Simulation summary

crystal & space group & method & result \\
\hline
V2MoMn3 & P4/mmm & r2SCAN & V 3d PDOS at EF (states/eV/V atom) 0.63; Mo 4d PDOS at EF (states/eV/Mo atom) 1.28; Mn 3d PDOS at EF (states/eV/Mn atom) 0.50 \\
SnGe2Te3 & Immm & r2SCAN+rVV10 & Sn 5s PDOS at EF (states/eV/Sn atom) 0.001; Sn 5p PDOS at EF (states/eV/Sn atom) 0.006; Ge 4s PDOS at EF (states/eV/Ge atom) 0.00; Ge 4p PDOS at EF (states/eV/Ge atom) 0.012; Te 5s PDOS at EF (states/eV/Te atom) 0.00; Te 5p PDOS at EF (states/eV/Te atom) 0.001 \\
SrYNi2As2 & #164 & r2SCAN & Sr 4d PDOS at EF (states/eV/Sr atom) 0.093; Y 4d PDOS at EF (states/eV/Y atom) 0.20; Ni 3d PDOS at EF (states/eV/Ni atom) 0.42; As 4s PDOS at EF (states/eV/As atom) 0.010; As 4p PDOS at EF (states/eV/As atom) 0.21 \\
Fe2Pt & #12 & r2SCAN & Fe 3d PDOS at EF (states/eV/Fe atom) 0.65; Pt 5d PDOS at EF (states/eV/Pt atom) 0.35 \\
Yb5CuSn3 & #193 & r2SCAN & Yb 5d PDOS at EF (states/eV/Yb atom) 0.47; Yb 4f PDOS at EF (states/eV/Yb atom) 2.97; Cu 3d PDOS at EF (states/eV/Cu atom) 0.12; Sn 5s PDOS at EF (states/eV/Sn atom) 0.013; Sn 5p PDOS at EF (states/eV/Sn atom) 0.61 \\
PrPdSn & #189 & r2SCAN & Pr 5d PDOS at EF (states/eV/Pr atom) 0.44; Pd 4d PDOS at EF (states/eV/Pd atom) 0.12; Sn 5s PDOS at EF (states/eV/Sn atom) 0.029; Sn 5p PDOS at EF (states/eV/Sn atom) 0.20 \\
HfRhAl5 & P4/mmm & r2SCAN & Hf 5d PDOS at EF (states/eV/Hf atom) 0.61; Rh 4d PDOS at EF (states/eV/Rh atom) 0.24; Al 3p PDOS at EF (states/eV/Al atom) 0.17 \\
CaFe3Ge2 & #194 & r2SCAN & Ca 3d PDOS at EF (states/eV/Ca atom) 0.42; Fe 3d PDOS at EF (states/eV/Fe atom) 0.79; Ge 4s PDOS at EF (states/eV/Ge atom) 0.025; Ge 4p PDOS at EF (states/eV/Ge atom) 0.26 \\
Nb3SnB2 & #194 & r2SCAN & Nb 4d PDOS at EF (states/eV/Nb atom) 0.49; Sn 5s PDOS at EF (states/eV/Sn atom) 0.007; Sn 5p PDOS at EF (states/eV/Sn atom) 0.13; B 2p PDOS at EF (states/eV/B atom) 0.055 \\
BiPt2O6 & #162 & r2SCAN & Bi 6s PDOS at EF (states/eV/Bi atom) 0.12; Bi 6p PDOS at EF (states/eV/Bi atom) 0.033; Pt 5d PDOS at EF (states/eV/Pt atom) 0.32; O 2p PDOS at EF (states/eV/O atom) 0.20 \\
FeAgZn2 & #123 & r2SCAN & Fe 3d PDOS at EF (states/eV/Fe atom) 0.78; Ag 4d PDOS at EF (states/eV/Ag atom) 0.035; Zn 3d PDOS at EF (states/eV/Zn atom) 0.008 \\
Hf3Pd4In2 & #164 & r2SCAN & Hf 5d PDOS at EF (states/eV/Hf atom) 0.66; Pd 4d PDOS at EF (states/eV/Pd atom) 0.20; In 5s PDOS at EF (states/eV/In atom) 0.017; In 5p PDOS at EF (states/eV/In atom) 0.27 \\
Ti8Bi2Te & #12 & r2SCAN & Ti 3d PDOS at EF (states/eV/Ti atom) 0.76; Bi 6s PDOS at EF (states/eV/Bi atom) 0.016; Bi 6p PDOS at EF (states/eV/Bi atom) 0.064; Te 5s PDOS at EF (states/eV/Te atom) 0.007; Te 5p PDOS at EF (states/eV/Te atom) 0.038 \\
Pd2InO4 & #88 & r2SCAN & Pd 4d PDOS at EF (states/eV/Pd atom) 0.40; In 5s PDOS at EF (states/eV/In atom) 0.001; In 5p PDOS at EF (states/eV/In atom) 0.012; O 2p PDOS at EF (states/eV/O atom) 0.10 \\
Ca2Pd3Si5 & #72 & r2SCAN & Ca 3d PDOS at EF (states/eV/Ca atom) 0.26; Pd 4d PDOS at EF (states/eV/Pd atom) 0.16; Si 3p PDOS at EF (states/eV/Si atom) 0.31 \\
Sc2ZrCo & #63 & r2SCAN & Sc 3d PDOS at EF (states/eV/Sc atom) 0.66; Zr 4d PDOS at EF (states/eV/Zr atom) 0.86; Co 3d PDOS at EF (states/eV/Co atom) 0.45 \\